First-principles data

* A15 V3Pb: DFT (LDA) (remark: doubtful: it includes the strain energy of another functional's geometry) formation enthalpy 0.25 eV/atom